Task: estimate the HISS result for the (110) surface plane of Fe3RhCo2 intermetallic (P4/mmm) (6.0 Å thick film) (remark: doubtful: it includes the strain energy of another functional's geometry).
Answer: surface energy per unit area 2.43 J/m2

Task: estimate the GGA-PBEsol result for the (001) surface plane of lanthanum nickel germanide LaNiGe2 (Cmcm) (8.4 Å thick film).
Answer: surface energy per unit area 1.25 J/m2

Q: What does HSE give for the (101) surface plane of La4PdNi intermetallic (P4/mcc) (7.1 Å thick film) (remark: doubtful: it includes the strain energy of another functional's geometry)?
A: The surface energy per unit area is 0.75 J/m2.

Q: What does HSEsol give for the (100) surface of Mn2Hg5 (P4/mbm) (4.9 Å film) (remark: doubtful: it includes the strain energy of another functional's geometry)?
A: The surface energy per unit area is 0.66 J/m2.

Q: What does BLYP give for the (101) surface plane of LaPdBi2 intermetallic (P4/nmm) (8.4 Å thick film) (remark: doubtful: it includes the strain energy of another functional's geometry)?
A: The surface energy per unit area is 0.37 J/m2.

Q: What does HSE give for the (001) surface plane of vanadium silver telluride V4AgTe8 (F-43m) (16.3 Å thick film) (remark: doubtful: it includes the strain energy of another functional's geometry)?
A: The surface energy per unit area is 0.27 J/m2.

Task: estimate the HSE result for the (11-20) surface of Ba2PI (R-3m) (9.4 Å film).
Answer: surface energy per unit area 0.51 J/m2

Task: estimate the HSE result for the (010) surface of SrCa4O5 (C2/m) (6.8 Å film).
Answer: surface energy per unit area 1.42 J/m2

Q: What does PET-OMat-S (machine-learned potential) give for the (100) surface plane of ZrTiSn intermetallic (I4/mmm) (5.9 Å thick film)?
A: The surface energy per unit area is 1.68 J/m2.

Q: What does r²SCAN give for Cu2ZnSiSSe3 (010) (Cm) (3.8 Å thick film)?
A: The surface energy per unit area is 0.47 J/m2.

Task: estimate the GGA-PBEsol result for the (11-20) surface of LiTbSe2 (R-3m) (4.0 Å film).
Answer: surface energy per unit area 0.70 J/m2

Q: What does HISS give for the (100) surface of RbCl2 (I4/mmm) (4.5 Å film) (remark: doubtful: it includes the strain energy of another functional's geometry)?
A: The surface energy per unit area is 0.20 J/m2.

Q: What does GGA-PBEsol give for the (101) surface plane of Ru4RhAl5 intermetallic (P4/m) (10.8 Å thick film)?
A: The surface energy per unit area is 2.90 J/m2.

Task: estimate the r²SCAN result for the (110) surface of Ti2NiAu (P4mm) (4.5 Å film).
Answer: surface energy per unit area 1.68 J/m2

Q: What does HISS give for the (110) surface plane of Ta2Ru3IrAl2 intermetallic (P4mm) (6.5 Å thick film) (remark: doubtful: it includes the strain energy of another functional's geometry)?
A: The surface energy per unit area is 2.55 J/m2.

Q: What does r²SCAN give for dittmarite-type KH2NiPO5 (100) (5.5 Å thick film)?
A: The surface energy per unit area is 0.54 J/m2.

Task: estimate the WC result for the (001) surface plane of YScPd intermetallic (Pnma) (8.3 Å thick film) (remark: doubtful: it includes the strain energy of another functional's geometry).
Answer: surface energy per unit area 1.41 J/m2

Q: What does SevenNet-l3i5 (machine-learned potential) give for Hf2N2Se (100) (Immm) (3.6 Å thick film)?
A: The surface energy per unit area is 0.94 J/m2.

Q: What does PET-OMat-S (machine-learned potential) give for the (110) surface plane of W3Cr2 intermetallic (P4/mmm) (4.3 Å thick film)?
A: The surface energy per unit area is 3.00 J/m2.

Task: estimate the PET-MAD-S 1.6 (machine-learned potential) result for the (010) surface of InTiF5 (Imm2) (8.9 Å film).
Answer: surface energy per unit area 0.03 J/m2

Q: What does PET-OMat-S (machine-learned potential) give for the (10-10) surface plane of CoPdSn2 intermetallic (P-3m1) (3.4 Å thick film)?
A: The surface energy per unit area is 0.98 J/m2.

Q: What does GGA-PBEsol give for the (100) surface plane of Sc6RuCo intermetallic (I4/mmm) (8.9 Å thick film)?
A: The surface energy per unit area is 1.38 J/m2.

Task: estimate the optB88-vdW result for the (001) surface plane of RuRh5Al6 intermetallic (Immm) (6.3 Å thick film) (remark: doubtful: it includes the strain energy of another functional's geometry).
Answer: surface energy per unit area 2.18 J/m2

Q: What does r²SCAN give for the (11-20) surface of Mg3Au2Ag2 (R-3m) (9.2 Å film)?
A: The surface energy per unit area is 0.94 J/m2.